1. tetragonal Nb2CrO6 [P42/mnm]: r2SCANh calculated band gap 0.84 eV
2. trigonal Rh3Fe2Si [P-3m1], double counting: fixed, bands: r2scan, kelvin: 600: r2SCAN+DMFT at 600 K with a fixed double counting magnetic ions' share of the states at the poorer edge of the gap by DMFT, taken as 0 if there is no gap or a wide band sets it 0.00 %, mean lasting moment of the Fe atoms by DMFT 2.79 μB
3. Mo2Fe2SiAs [Pmc21]: r2SCAN meta-GGA shear modulus 68 GPa, Young's modulus 180 GPa
4. orthorhombic Zr2GeN4 [Cmmm]: r2SCAN meta-GGA energy of formation -1.21 eV per atom
5. monoclinic Ti3SrNa2Se6 [C2/m]: revTPSS density 4.74 g/cm³, states at Fermi level 0.36 per eV per atom
6. K2CuP [Cmcm]: optB86b-vdW net moment 0.00 μB per atom
7. Co6Pd3C [P63/mmc]: r2SCAN meta-GGA density 9.35 g/cm³, energy above competing phases 411 meV/atom, cohesive energy 4.43 eV/atom, states at Fermi level 0.76 per eV per atom
8. monoclinic AlInNi2O5 [P21]: r2SCAN+U (remark: the magnetic order is undecided) net moment 0.11 μB per atom